[DFT-PBE] monoclinic ordered PtGe0.5Si0.5 (P21, no. 4): heat of formation = -0.42 eV/atom